First-principles data

We ran r2SCAN on Ca2RuZnO6 (calcium ruthenium zinc oxide) (I4/m, No. 87) and found that its lowest ω_opt(Γ) (< 0 if imaginary) is -117.1 cm-1.
We ran LAK on Sc3HfAl2C2 (scandium hafnium aluminum carbide) (P3m1, No. 156) (in the unit cell of Sc3HfSn2C2) and found that its density of states within about 0.2 eV of the Fermi energy is 0.435 states/eV per atom.
We ran HSE06 on MgAg2SiTe4 (I-42m, No. 121) ((100) biaxial strain, ε = -1%) (remark: without LO-TO splitting) and found that its top zone-centre optical mode is 364 cm-1.
When zincblende cadmium(II) sulfide (F-43m, No. 216) ([001] axis strained uniaxially by +0.5%) is calculated with r2SCAN, the mass per unit volume is 4.709 g cm⁻³, the average nearest-neighbor distance ⟨dNN⟩ is 2.548 Å, the shortest Cd–neighbor distance in the first coordination shell is 2.548 Å, the maximum first-shell Cd–neighbour separation r_max is 2.548 Å and the strain averaged over the two transverse directions is -0.218 %. Experiment gives unstrained CdS (cubic, F-43m) a density of 4.82 g/cm³.
When SrMgZn2F8 (strontium magnesium zinc fluoride) (Cmmm, No. 65) ((001) biaxial strain, ε = +1.6%) is calculated with PBEsol, the calculated direct band gap is 4.735 eV.
We ran r2SCAN on zincblende SiGe (F-43m, No. 216) ((111) biaxial strain, ε = +1.5%) and found that its calculated band-gap energy is 0.69 eV. Experimentally, Si0.5Ge0.5 (alloy, amorphous) has an optical gap of 1.43 eV (film, hydrogenated a-Si,Ge:H, about 50 at.% Ge, magnetron sputtered, Tauc plot).
When BeCdSe2 (Cm) is calculated with PBEsol, the lowest ω_opt(Γ) (< 0 if imaginary) is 38.09 cm-1, the mean high-frequency relative permittivity is 7.017 and the isotropically averaged refractive index n(λ → ∞) is 2.649.
We ran r2SCAN+D3(BJ) on ScInTe3 (scandium indium telluride) (Cmc2_1, No. 36) and found that its electron effective mass m* is 0.48 mₑ.